crystal  system  functional  remark  result
RuAl (110) surface, bare before adsorption, with 8.0 × 10¹⁴ O atoms/cm² adsorbed  reaction 1/2 O2(g) → O(surface), 1.00 nm² surface cell  rev-vdW-DF2//r2SCAN+rVV10  r2SCAN+rVV10 missed its lab check; a rebuilt layer, which a real surface needn't reach; r2SCAN+rVV10's magnetism here may be an artefact  avg. reaction energy, initial coverage 4.0 nm⁻², final coverage as stated -3.58 eV
β-Si3N4(0001) with 6.0 F and 6.0 NH per nm², after replacing 1.3 N per nm² by 3 F each  reaction N(surface) + 3 HF(g) → 3 F(surface) + NH3(g), 1.50 nm² cell  rev-vdW-DF2//r2SCAN+rVV10  not checked against measurements; a rebuilt layer, which a real surface needn't reach  mean energy of reaction for building up this coverage from zero -2.29 eV; avg. reaction energy, initial coverage 0.7 nm⁻², final coverage as stated -2.30 eV
bare Mo(211) following bromine adsorption, 8.3 × 10¹⁴ cm⁻² Br added  reaction Br(g) → Br(surface), 0.97 nm² surface cell  RPBE//r2SCAN+rVV10  r2SCAN+rVV10 missed its lab check; r2SCAN+rVV10's magnetism here may be an artefact  mean energy of reaction for building up this coverage from zero -3.23 eV
Ge(100)-(2×1)-H with H–Ge–Ge–H dimers, after uptake of 0.8 O per nm²  reaction 1/2 O2(g) → O(surface), 1.28 nm² surface cell  RPBE//r2SCAN+rVV10  r2SCAN+rVV10 missed its lab check on metals  mean energy of reaction for building up this coverage from zero -2.21 eV
initially bare CoSi2(111), ending in a Si-Co-Si trilayer, after adsorbing 16.4 O per nm²  reaction H2O(g) → O(surface) + H2(g), 1.10 nm² cell  r2SCAN+rVV10  not checked against measurements; a rebuilt layer, which a real surface needn't reach; the slab may be too thin  mean energy of reaction for building up this coverage from zero -1.77 eV
bare Ag(111) following oxygen adsorption, 1.2 × 10¹⁴ cm⁻² O added  reaction H2O(g) → O(surface) + H2(g), 0.86 nm² surface cell  rev-vdW-DF2//r2SCAN+rVV10  r2SCAN+rVV10 missed its lab check  mean energy of reaction for building up this coverage from zero 1.91 eV
anatase TiO2(101) fluorinated to 5.2 terminal and 5.2 bridging F per nm², following replacement of 2.6 O per nm² with 2 F apiece  reaction O(surface) + 2 HF(g) → 2 F(surface) + H2O(g), 1.16 nm² surface cell  HSE06//r2SCAN+rVV10  not checked against measurements; a rebuilt layer, which a real surface needn't reach  mean energy of reaction for building up this coverage from zero -0.63 eV; avg. reaction energy, initial coverage 1.7 nm⁻², final coverage as stated -0.63 eV
Si(111), with one OH on each top Si atom, after replacing 2.6 OH per nm² by Cl  reaction OH(surface) + HCl(g) → Cl(surface) + H2O(g), 1.15 nm² cell  HSE06//r2SCAN+rVV10  r2SCAN+rVV10 missed its lab check on metals  mean energy of reaction for building up this coverage from zero -0.16 eV; avg. reaction energy, initial coverage 0.9 nm⁻², final coverage as stated -0.16 eV
initially clean NbN(100) with 7.7 nm⁻² N exchanged for O  reaction N(surface) + H2O(g) + 1/2 H2(g) → O(surface) + NH3(g), 0.78 nm² surface cell  rev-vdW-DF2//r2SCAN+rVV10  not checked against measurements; a rebuilt layer, which a real surface needn't reach  mean energy of reaction for building up this coverage from zero -0.28 eV; avg. reaction energy, initial coverage 5.2 nm⁻², final coverage as stated -0.40 eV
bare Rh(100) following hydrogen adsorption, 10.5 × 10¹⁴ cm⁻² H added  reaction H(g) → H(surface), 1.15 nm² surface cell  RPBE//r2SCAN+rVV10  r2SCAN+rVV10 missed its lab check; r2SCAN+rVV10's magnetism here may be an artefact  mean energy of reaction for building up this coverage from zero -2.63 eV
α-MoO3(010) (initially bare) at a coverage of 10.8 HBr/nm²  reaction HBr(g) → HBr(surface, split or whole), 1.29 nm² surface cell  rev-vdW-DF2//r2SCAN+rVV10  not checked against measurements; a rebuilt layer, which a real surface needn't reach; the slab may be too thin  mean energy of reaction for building up this coverage from zero -0.43 eV; avg. reaction energy, initial coverage 7.0 nm⁻², final coverage as stated -0.32 eV
initially bare bixbyite Y2O3(111), after replacing 3.1 O per nm² by S  reaction O(surface) + 1/2 S2(g) → S(surface) + 1/2 O2(g), 1.94 nm² cell  rev-vdW-DF2//r2SCAN+rVV10  not checked against measurements  mean energy of reaction for building up this coverage from zero 1.70 eV